First-principles data

the reactant complex of the gas-phase protolysis TaH3Cp2 + CH3SH → TaH3(CH3S)Cp + CpH, singlet
functional: ωB97X-D3(BJ)
H-C internuclear distance for the bond formed in going from reactants to products: 2.91 Å
H–C Mayer BO (bond made in the reaction): 0.00

an intermediate of the gas-phase protolysis Ru(dmpd)2 + HI → Ru(dmpd)I + Hdmpd, singlet, whose only reacting bonds are the old Ru-C and the new H-C; Hdmpd: 2,4-dimethyl-1,3-pentadiene, dmpd: 2,4-dimethylpentadienyl
functional: ωB97X-D3(BJ)
H-C internuclear distance for the bond formed in going from reactants to products: 1.19 Å
H–C Mayer BO (bond made in the reaction): 0.68

transition state for conversion of SiClF$_2$CH$_3$ and HF into SiClF$_3$ and CH$_4$ by homogeneous vapor-phase protonolysis, reaction path with 2S+1 = 1
functional: ωB97X-D3(BJ)
H-C distance (forming bond): 1.33 Å
Mayer bond order of the incipient H···C bond: 0.43

transition state of the gas-phase protolysis Ni(EtCp)2 + HI → Ni(EtCp)I + EtCpH, triplet path; EtCpH: 1-ethylcyclopentadiene
functional: ωB97X-D3(BJ)
H-C distance (forming bond): 1.38 Å
Mayer bond order of the incipient H···C bond: 0.42